InGaZnO4 quenched into the amorphous state at 270 K ps⁻¹, O atom (bonded to 1 In, 1 Ga and 2 Zn; 2.78 Å from the defect) at an O vacancy (charge 0; the missing O was bonded to 1 In and 2 Ga; nearest metals Ga at 1.7 Å, In at 2.0 Å, Ga at 2.1 Å, Ga at 3.0 Å and Zn at 3.3 Å) by r2SCAN (remark: not checked against measurements; a learned potential made the glass; with the core hole its sign may differ) -> initial-state O 1s binding-energy shift (relative to its element's mean in the defect-free film) 0.24 eV, initial-state O 1s binding-energy shift (relative to the same atom without the defect) -0.28 eV
bare Rh(111), adsorbed product of the step ZnEt2 → ZnEt* + Et*, coverage 1.01 per nm² by r2SCAN on r2SCAN+rVV10 geometries (remark: the product may have lower forms) -> work function with the adsorbate 4.71 eV
Sn_6/MgO(100) (clean surface), lowest form found, unreacted with the surface by rev-vdW-DF2 (remark: the same calculation in r2SCAN+rVV10 missed its lab check; the program warned about an electronic state) -> binding energy per atom against free atoms (positive if bound) 2.82 eV
KAg2 [P63/mmc], r2SCAN structure by PBEsol + Boltzmann transport with a constant mean free path (remark: the same calculation in r2SCAN missed its lab check) -> ordinary weak-field Hall coefficient at 295 K (negative if electron-like) (field along a) -0.955 ×10⁻¹⁰ m³/C, ordinary weak-field Hall coefficient at 295 K (negative if electron-like) (field along c) -4.34 ×10⁻¹⁰ m³/C, ordinary weak-field Hall coefficient at 295 K (negative if electron-like) (averaged over directions) -2.08 ×10⁻¹⁰ m³/C
Si-terminated PtSi(011) surface with one Si atom at 5.1 Å depth replaced by Cu, axes b < a < c by r2SCAN+rVV10 on rescaled rev-vdW-DF2 geometries (remark: the same calculation in rev-vdW-DF2 missed its lab check on pure metals) -> substitution energy (Cu taken from solid Cu, Si returned to solid Si) 0.49 eV
the gas-phase reaction SeCl(NiPr2) → SeCl + NiPr2 by CCSD(T)//PBE0-D3(BJ) (remark: not checked against measurements) -> bond dissociation enthalpy at 298 K 232.0 kJ/mol
the gas-phase dissociative electron attachment e⁻ + Zn(SiH3)2 → Zn(SiH3)⁻ + SiH3 by PBE0-D3(BJ)//ωB97X-D3(BJ) (remark: not checked against measurements) -> thermochemical threshold energy at 0 K 1.50 eV
pre-reaction complex for Mo(CO)5 + Si(OH)2(OSiH3)2 → MoH(OSi(OH)(OSiH3)2)(CO)5 in the gas phase, singlet; second reactant: a molecular model of a geminal silanol; surface modeled: silica by PBE0-D3(BJ)//ωB97X-D3(BJ) (remark: not checked against measurements) -> enthalpy at 298 K relative to the separated reactants -91.5 kJ/mol
V_O in amorphous In-Ga-Zn-O (In:Ga:Zn = 1:4:1 at. ratio) by HSE06 (remark: a learned potential made the glass; not checked against measurements; the RPA puts such levels lower in energy; some of its traps are shallow in r2SCAN, and may ionise in a larger cell) -> standard deviation over sites of the transition level (+2/0) 0.36 eV, standard deviation over sites of the transition level (+2/0, after any downhill hop at each charge) 0.34 eV, standard deviation over sites of the transition level (+2/0, with both charges kept at one site) 0.36 eV
amorphous SiO2 with 4.1 OH per 100 Å² of surface, tetrakis(dimethylamido)hafnium adsorbed on a full inhibitor layer of benzotriazole (bound by benzotriazole + OH* → C6H4N3* + H2O; 2.1 per nm²), less one molecule per cell,, 1.45 nm² cell by r2SCAN+rVV10 (remark: one patch of a glass that a learned potential made; the reference layer relaxed to a lower form; the slab has a lower form) -> shortest distance from the molecule's Hf to the surface's O 2.37 Å, height of the precursor's Hf above the undisturbed layer's top heavy atom -0.2 Å, net Bader charge of the adsorbed molecule 0.03 e
hexagonal HfRuP, (10-10) top surface, current in that plane and perpendicular to [0001], single crystal with fully diffuse surfaces by PBEsol + a Boltzmann size-effect model (remark: not checked against measurements; its bulk resistivity comes from a calculation that missed its lab check; the lattice has imaginary phonons at 295 K in one or more functionals; the mean free path is too short for Boltzmann transport to be reliable) -> thin-film resistivity at 295 K (5 nm thick) 452 μΩ cm, thin-film resistivity at 295 K (10 nm thick) 437 μΩ cm, thin-film resistivity at 295 K (20 nm thick) 430 μΩ cm
Si3N4 glass, reaction Si-N + NH3 → Si-NH2 + H-N of one molecule with one Si-N bond, at one 1.84 Å bond picked as typical, with the attacked Si bonded to 4 N, and the leaving N to 3 Si at angles of 102° and 118° to the bond, before the molecule comes by r2SCAN+rVV10 (remark: a learned potential made the glass) -> Bader charge of the attacked Si 3.07 e, Bader charge of the leaving N -2.24 e
thermal ALD of IrSi on Si-terminated IrSi(011) (axes b < a < c) from Ir(acac)3, then SiH3N(CH3)2, doses: 10 Pa for 2 s then 100 Pa for 10 s, with 5 s purges, acac: acetylacetonate by a mean-field microkinetic model on rev-vdW-DF2 (worse than guessing on published processes) (remark: this model missed its lab check; growth from the precursor alone may be false; the model has no sink for the precursor's carbon, so any that stays limits growth; unlimited, CVD-like growth from an endless supply of gas, off the film's composition, with solid C favoured) -> net Ir growth per cycle (300 °C) 4.0 atoms/nm², net Si growth per cycle (300 °C) 6.7 atoms/nm²
Ru in place of one Si atom 0.6 Å below the Si-terminated C54-TiSi2(111) surface, axes a < b < c, Ru relaxes off the site by rev-vdW-DF2 (remark: the clean surface is partly reconstructed; metastable, as a structure with a displaced host atom lies lower) -> height of Ru above the clean surface's top atoms -1.64 Å, displacement of Ru from the lattice site 1.04 Å, distance from Ru to the nearest Si 2.28 Å, distance from Ru to the nearest Ti 2.56 Å, Bader charge of Ru -1.54 e, largest displacement of a host atom 0.34 Å
decomposition of surface-bound Al(N(CH3)3) to an adsorbed aluminum atom and adsorbed N(CH3)3 on the nickel (111) surface by harmonic transition-state theory on optB88-vdW//rev-vdW-DF2 (remark: the same calculation in rev-vdW-DF2 missed its lab check on barriers) -> log10 of the forward rate constant in s⁻¹ (200 °C) 4.3, log10 of the forward rate constant in s⁻¹ (300 °C) 5.9, log10 of the forward rate constant in s⁻¹ (400 °C) 7.0, log10 of the backward rate constant in s⁻¹ (300 °C, per site at unit coverages) 8.4
(100)-oriented HfF4 surface, reaction Hf* + F* + Si(CH3)3(OCH3)(g) → Hf(OCH3)* + SiF(CH3)3(g) at a top Hf atom (originally bonded to 6 F), 1.52 nm² cell by r2SCAN+rVV10 (remark: not checked against measurements) -> reaction energy of the ligand's uptake -0.59 eV
otherwise clean 2×1-reconstructed Ge(001) under an in-plane strain of −1.5%, reaction SiH2* → SiH* + H* (decomposition of an adsorbed fragment; the group's H moves to a surface Ge atom that is two bonds from its site) bridging the two atoms of one dimer (Ge and Ge), 2.48 nm² cell by rev-vdW-DF2//r2SCAN+rVV10 (remark: r2SCAN+rVV10 missed its lab check on barriers) -> activation barrier 1.15 eV, reverse barrier 0.90 eV
amorphous Ta2O5 with 4.7 OH per 100 Å² of surface, reaction MoCl5 → MoCl4* + Cl* at a full inhibitor layer of acetylacetone (enol) (bound by Hacac + OH* → C5H7O2* + H2O; 3.1 per nm²), less one molecule per cell,, 1.27 nm² cell by rev-vdW-DF2//r2SCAN+rVV10 (remark: not checked against measurements; from a constrained structure, not a true saddle; one patch of a glass that a learned potential made; the reference layer relaxed to a lower form; the slab has a lower form) -> transition-state energy (relative to the separated reactants) -0.70 eV, activation barrier (from the adsorbed state) 0.54 eV
hexagonal Al3Y [P63/mmc, hexagonal], 0.2 at.% excess Y by r2SCAN + transition-state theory with r2SCAN vibrations (remark: this method missed its lab check on diffusion in compounds; a lower path may exist) -> Arrhenius activation energy at 300 °C of the net-transport (not tracer) diffusivity of Al (in the basal plane) 2.55 eV, log10 of the net-transport (not tracer) diffusivity of Al in cm²/s at 100 °C (in the basal plane) -37.1, log10 of the net-transport (not tracer) diffusivity of Al in cm²/s at 300 °C (in the basal plane) -25.0, log10 of the net-transport (not tracer) diffusivity of Al in cm²/s at 400 °C (in the basal plane) -21.7, prefactor of the net-transport (not tracer) diffusivity of Al (in the basal plane) 0.002 cm²/s, activation volume of the net-transport (not tracer) diffusivity of Al (in the basal plane) 0.49 atomic volumes
4H-silicon carbide, Au-on-Si substitution, on the 2b site with 4 C neighbours at a mean 1.89 Å by HSE06 -> distance from the Au atom to its nearest neighbour, C (charge +2) 2.08 Å, displacement of the Au atom from the lattice site (charge +2) 0.03 Å, distance from the Au atom to its nearest neighbour, C (charge +1) 2.09 Å, displacement of the Au atom from the lattice site (charge +1) 0.01 Å, distance from the Au atom to its nearest neighbour, C (charge 0) 2.12 Å, displacement of the Au atom from the lattice site (charge 0) 0.01 Å
orthorhombic RhSi (rhodium silicide) [Pnma, orthorhombic], r2SCAN structure, axes b < a < c by PBEsol -> ballistic conductance per area (across the (001) plane) 0.236 ×10¹⁵ S/m², ballistic conductance per area (across the (100) plane) 0.119 ×10¹⁵ S/m², ballistic conductance per area (across the (010) plane) 0.379 ×10¹⁵ S/m², ballistic conductance per area (across the (110) plane) 0.334 ×10¹⁵ S/m², ballistic conductance per area (across the (101) plane) 0.178 ×10¹⁵ S/m², ballistic conductance per area (across the (011) plane) 0.360 ×10¹⁵ S/m²
SiH2Cl on the Si-terminated tetragonal MoSi2(112) surface at an initial Mo coverage of 19.4 atoms/nm², 1.24 nm² cell by rev-vdW-DF2 (remark: an adsorbed state may be short-lived) -> net Bader charge on the adsorbate -0.64 e, work function change on adsorption 0.46 eV, highest harmonic wavenumber of the adsorbate 1404 cm-1
gas-phase dissociative electron attachment e⁻ + Al(OEt) → Al⁻ + OEt by B2GP-PLYP-D3(BJ)//ωB97X-D3(BJ) (remark: not checked against measurements; a structure keeps a stray imaginary mode) -> thermochemical threshold energy at 0 K 4.73 eV
extra N atom at an interstitial site in an amorphous SiO2 stack between TaN(001) electrodes, O-enriched by 4.0 per nm², 2.0 Å from the electrode's outer plane at interface 1, 8.0×10¹³ per cm² by PBEsol (remark: one site in one model) -> number of Bader electrons that the electrode gains from the defect -1.10, Bader charge of the N atom -1.55 e
reaction MoSCl4(g) + e⁻ → MoCl4⁺(g) + S(g) + 2e⁻ by PBE0-D3(BJ)//ωB97X-D3(BJ) (remark: not checked against measurements) -> thermochemical threshold energy at 0 K 11.51 eV
clean Mo(110) surface, C atom (in C8H13Pt; bonded to H and 2 C, and to 3 Mo of the surface; one of 2 alike) of the adsorbed product of the step Pt(MeCp)Me3 → Pt(MeCp)Me2* + Me*, coverage 0.89 per nm² by PBEsol ΔSCF on r2SCAN+rVV10 geometries (remark: not checked against measurements; the product may have lower forms) -> core-level C 1s binding-energy shift (relative to C bonded to H, 2 C and Pt in gaseous Pt(MeCp)Me3, 1.43, 1.43 and 2.33 Å from its heavy neighbours, after adding the adsorbate-free surface's work function) -0.85 eV
alpha-gallium nitride, Ge-on-N substitution, charge 0, spin 1/2, about C1 symmetry, nucleus: Ga with 4 N at 1.92 to 1.95 Å, 5.01 Å from the atom with the most spin by HSE06 (remark: the isotropic part lacks core polarization) -> isotropic ⁶⁹Ga hyperfine coupling a 19.2 MHz, axial ⁶⁹Ga hyperfine coupling b (A∥ = a + 2b) 3.19 MHz
free pair of neutral calcium and titanium atoms, lowest electronic state found, relative to the separate atoms by scalar-relativistic CCSD(T) (remark: not checked against measurements) -> interaction energy (0.25 Å apart) 5374.1 eV, interaction energy (0.3 Å apart) 3530.1 eV, interaction energy (0.35 Å apart) 2409.8 eV, interaction energy (0.4 Å apart) 1689.0 eV, interaction energy (0.45 Å apart) 1219.2 eV, interaction energy (0.5 Å apart) 907.8 eV
cubic Al3Sc (scandium trialuminide) [Pm-3m, cubic], S-on-Al substitution by PBEsol (remark: not checked against measurements) -> formation energy relative to that of S's most stable site (extreme Al-rich limit, where a native defect costs no energy) 0.52 eV, formation energy relative to that of S's most stable site (extreme Sc-rich limit, where a native defect costs no energy) 0.00 eV, formation energy relative to that of S's most stable site (chemical potentials midway between their two extremes) 0.00 eV
extra Mo atom in PSG with P:Si = 1:8, mean over cells' lowest sites by DD-PBE0 on r2SCAN geometries (remark: not checked against measurements; the glass is a bond-switching model; this method may prefer other sites) -> transition level above valence band (+2/+1) 5.65 eV
Ca3Ti2O7 (Ruddlesden-Popper), (001) film at 0% biaxial strain, space group Cmc21, the ideal Ruddlesden-Popper cell's axes a ≤ b by LDA (remark: the same calculation in r2SCAN+rVV10 missed its lab check; the cell is polar, so this may be a frozen ferroelectric's response; r2SCAN+rVV10 missed a lab check of how strain shifts anatase's soft mode) -> soft-mode frequency along a 133 cm-1, soft-mode frequency along b 133 cm-1, soft-mode frequency along c 222 cm-1, soft-mode share of the ionic permittivity along a 0.18, soft-mode share of the ionic permittivity along b 0.18, soft-mode share of the ionic permittivity along c 0.27
breakup of a free Lu(OH) molecule into atomic lutetium and OH⁻ on electron capture by PBE0-D3(BJ)//ωB97X-D3(BJ) (remark: not checked against measurements; an atom's spin-orbit lowering may be too small) -> thermochemical threshold energy at 0 K 4.26 eV